Crystal, Space group, Case, Theory, Result
Sc₂HfIn, "P4/mmm, no. 123", "substitutional zirconium on the scandium site (Zr_Sc), 1 in 16", DFT (PBEsol), lattice parameter a 3.237 angstrom; cell length c 8.388 angstrom; average of the 12 shortest interatomic distances from the doping site 3.143 angstrom; change in average atomic volume -0.030 %
Sc₆IrSb₂, "P31m, no. 157", "neutral antimony antisite on the scandium site (Sb_Sc) (11-fold site), 27-atom cell, from the pure elements", MACE-MPA-0 (machine-learned potential), E_f 0.8 eV
YTi2Ga2, I4/mmm, "(100) surface, 4.0 Å film", DFT (r2SCAN), magnetic moment 0.6 Bohr magnetons per atom
MgSc2SnO6, P-3m1, "(10-10) surface, 5.8 Å film", hybrid DFT (HSE06), calculated E_g^dir 2.893 eV